Simulation summary

r2SCAN meta-GGA run on Mn at the Σ3 (111)[1-10] symmetric tilt grain boundary of bcc Mo, one solute atom per 0.69 nm² (remark: this method missed its lab check) finished: energy change on moving the solute from a substitutional site in bulk Mo to the most stable segregation site = -0.56 eV